Calculated properties

TiNb2Ru3 (P-3m1), (10-10) surface, 11.4 Å film; r2SCAN+D3(BJ); calculated band gap: 0.0 eV
Ba-Pd-In compound BaPdIn (C2/m, No. 12), (010)-oriented surface, 9.5 Å thick film; DFT (PBEsol); surface energy: 0.8 J/m²
lanthanum gold silver germanide La2Au4AgGe3 (P-4m2, No. 115), neutral Au vacancy (VAu) (site 3 of 3), 30 atoms per supercell; DFT (r2SCAN); mean outward shift of the defect site's first shell of neighbours: -0.346 Å; largest shift of a host atom: 0.808 Å
scandium indium gallium nitride Sc3In3Ga2N8 (P2/m, No. 10), neutral Sc vacancy (VSc) (site 2 of 2), supercell size: 32 atoms, reference: pure elements; DFT-LDA (remark: doubtful: it includes the strain energy of another functional's geometry); defect formation energy: 8.1 eV
zirconium nickel silicide Zr2Ni12Si7 (P-3, No. 147), Cu on the Si site (CuSi) (6-fold site), 1 in every 14 substituted; hybrid DFT (HSE06) (remark: doubtful: the average over energy may be far from the value at the Fermi level itself, and can even change the other way); density of states within about 0.4 eV of the Fermi level: 0.268 states/eV per atom
Rh-Sn compound Rh8Sn (I4/mmm, No. 139), (001)-oriented surface, 3.8 Å thick film; DFT (PBEsol); work function: 5.1 eV
cadmium oxide CdO (I4/mcm, No. 140), (101)-oriented surface, 8.0 Å thick film; DFT (r2SCAN); ionization potential: 5.5 eV
copper chromium selenide Cu4CrSe4 (I-42m, No. 121), In on the Cr site (InCr), 1 in every 4 substituted; HSE12; net spin moment of the cell: 5.036 μB; largest spin moment on one atom: 3.181 μB
Ni4InSn6 (I-42m); PET-OMat-S (machine-learned potential); volume: 20 Å³ per atom
Rb2VCl5Br (I4mm, No. 107), In on the vanadium site (In_V), 1 in every 4 substituted; DFT (r2SCAN); lattice constant a: 7.136 Å; lattice constant c: 10.17 Å; mean distance from the doped site to its 6 nearest neighbours: 2.554 Å; change in volume per atom: 2.255 %
SnGe2Si2 (C2/m, No. 12); MACE-MPA-0 (machine-learned potential); lowest optical phonon at the zone centre (negative if imaginary): 60.88 cm⁻¹
Sr3AlO4H (I4/mcm), neutral O vacancy, 36-atom cell; HSEsol; calculated widest gap near the Fermi level: 3.025 eV; calculated gap between filled and empty levels: 3.025 eV